Formula	Space group	System	Functional	Remark	Net p spin on the atom (in its PAW sphere) [electrons]
wurtzite aluminum nitride	-	Hg at the Al position, charge 0, spin 1/2, about C3v symmetry, nucleus: N with 4 Al at 1.91 to 1.92 Å, 5.25 Å from the atom with the most spin	HSE06	-	0.019
monoclinic hafnium dioxide	P2_1/c, no. 14	Sc–H complex (Sc_Hf–H_i), charge +1, spin 1/2, about C1 symmetry, nucleus: O with 2 Hf at 2.15 to 2.19 Å and 1 Sc at 2.27 Å, with the most spin	HSE06	-	0.645
hexagonal gallium(III) nitride	-	Ca–Mg complex (Ca_Ga–Mg_Ga), charge -1, spin 1/2, about Cs symmetry, nucleus: N with 4 Ga at 1.93 to 1.97 Å, 2.9 Å from the atom with the most spin, mean of 2 alike	HSE06	-	0.035
alpha-quartz silicon dioxide	P3_221, no. 154	Mg–Na complex (Mg_Si–Na_i), charge 0, spin 1/2, about C1 symmetry, nucleus: O with 1 Si at 1.61 Å, 1 Mg at 1.92 Å and 1 Na at 2.43 Å, 2.34 Å from the atom with the most spin	HSE06	-	0.362
zinc blende boron nitride	-	O–Si complex (O_N–Si_B), charge +1, spin 1/2, about Cs symmetry, nucleus: O with 2 B at 1.51 Å and 1 Si at 1.66 Å, part of the defect, 2.09 Å from the atom with the most spin	HSE06	this charge is never the stable one	0.072
ordered Hf0.5Zr0.5O2	Pc, no. 7	W–H complex (W_Hf–H_i), polar orthorhombic phase, Hf and Zr in alternate (001) planes, charge -1, spin 1, about C1 symmetry, nucleus: O with 1 Hf at 2.03 Å and 2 Zr at 2.03 to 2.13 Å, 2.93 Å from the atom with the most spin	HSE06	-	0.004
monoclinic zirconium oxide	-	Al–Ga complex (Al_Zr–Ga_Zr), charge -1, spin 1/2, about C1 symmetry, nucleus: O with 1 Ga at 1.91 Å and 2 Zr at 2.13 to 2.19 Å, 2.56 Å from the atom with the most spin	HSE06	this charge is never the stable one	0.063
theta-aluminium oxide	-	N–H complex (N_O–H_i), charge +1, spin 1/2, on the O site with 3 Al at a mean 1.79 Å, about C1 symmetry, nucleus: O with 3 Al at 1.75 to 1.89 Å, 2.6 Å from the atom with the most spin	HSE06	this charge is never the stable one	0.046
rutile TiO2	P42/mnm	Mn on Ti's site, charge +1, spin 2, about C1 symmetry, nucleus: O with 1 Mn at 1.86 Å and 2 Ti at 1.95 to 1.96 Å, 1.86 Å from the atom with the most spin	HSE06	a lower, rearranged state exists	-0.012
rutile stannic oxide	P4_2/mnm, no. 136	F–In complex (F_O–In_Sn), charge +1, spin 1/2, about Cs symmetry, nucleus: O with 2 Sn at 2.17 to 2.18 Å and 1 In at 2.29 Å, with the most spin	HSE06	-	0.715
tetragonal hafnium orthosilicate	I4_1/amd, no. 141	P–P complex (P_Si–P_Si), charge +1, spin 1/2, about C1 symmetry, nucleus: O with 1 P at 1.68 Å and 2 Hf at 2.13 to 2.15 Å, 1.68 Å from the atom with the most spin	HSE06	this charge is never the stable one	0.123
C-type yttrium(III) oxide	-	Cu at the Y position, charge +2, spin 1, on the Y site with 6 O at a mean 2.28 Å, about C1 symmetry, nucleus: O with 1 Cu at 1.90 Å and 3 Y at 2.30 to 2.51 Å, 2.94 Å from the atom with the most spin	HSE06	a lower, rearranged state exists	0.031
ZB indium(III) phosphide	-	O–S complex (O_P–S_P), charge +1, spin 1/2, about Cs symmetry, nucleus: O with 4 In at 2.30 to 2.31 Å, part of the defect, 2.31 Å from the atom with the most spin	HSE06	this charge is never the stable one	-0.019
wurtzite zinc(II) oxide	P6_3mc, no. 186	Ag–N complex (Ag_Zn–N_O), charge 0, spin 1, about C1 symmetry, nucleus: O with 3 Zn at 1.93 to 1.94 Å and 1 Ag at 2.25 Å, 3.44 Å from the atom with the most spin	HSE06	the ground state is unsure	0.047
A-type lanthanum(III) oxide	-	Cr at the La position, charge -1, spin 2, about C1 symmetry, nucleus: O with 3 La at 2.27 to 2.34 Å, 3.29 Å from the atom with the most spin	HSE06	-	0.005
MgO	Fm-3m	B on Mg's site next to Ti on Mg's site, charge -1, spin 1, about Cs symmetry, nucleus: O with 5 Mg at 1.96 to 2.06 Å, 4.79 Å from the atom with the most spin	HSE06	-	0.032
monoclinic gallia	-	Hf–Li complex (Hf_Ga–Li_Ga), charge +1, spin 1, on the Ga site with 4 O at a mean 1.84 Å and the Ga site with 6 O at a mean 2.00 Å, about C1 symmetry, nucleus: O with 1 Li at 1.94 Å and 2 Ga at 2.01 to 2.02 Å, with the most spin	HSE06	-	0.725